hydrogen-terminated silicon (110) with one Si-H bond per top-layer atom, etch step F2(g) → F (on the site's neighbour Si) + F (on the site's own Si), with the surface's Si-Si parted (the first reaction of F2 near the Si-Si back bond of (*Si)(*SiH)SiF2; once the site has reacted with 1 HF), 1.25 nm² supercell | r2SCAN+rVV10 (remark: the saddle may be that of another motion; so low a frequency is only rough) | lower bound on the transition state's imaginary frequency 59 cm-1
β-Si3N4(0001) with 6.0 × 10¹⁴ Si-H and 6.0 × 10¹⁴ NH cm⁻², etch step (*N)2(*NH)SiH + HCl(g) → (*N)(*NH)SiHCl + *NH (HCl breaking the Si-N back bond (to *N)), 1.50 nm² supercell | r2SCAN+rVV10 (remark: so low a frequency is only rough) | lower bound on the transition state's imaginary frequency 117 cm-1
clean GaAs(110) surface, etch step SOCl2(g) → Cl (on 1 Ga) + SOCl (on 1 As) (SOCl2 breaking its S-Cl bond), 1.35 nm² supercell | r2SCAN+rVV10 (remark: so low a frequency is only rough) | lower bound on the transition state's imaginary frequency 38 cm-1
(101)-oriented α-cristobalite SiO2 with 4.9 single surface silanol groups per square nanometer, etch step (*O)3SiCl + HCl(g) + H2O(g) → (*O)2SiCl2 + *OH + H2O(g) (HCl breaking the Si-O back bond, with H2O as the proton's relay), 1.63 nm² supercell | r2SCAN+rVV10 (remark: so low a frequency is only rough) | lower bound on the transition state's imaginary frequency 193 cm-1
germanium (100) surface in the 2×1 reconstruction with one hydrogen atom at each end of every dimer, etch step (*Ge)2GeF2 + HF(g) + HF(g) → (*Ge)GeF3 + *GeH + HF(g) (HF breaking the Ge-Ge back bond, with a second HF as the proton's relay; once the site has reacted with 1 HF), 1.28 nm² supercell | r2SCAN+rVV10 | lower bound on the transition state's imaginary frequency 514 cm-1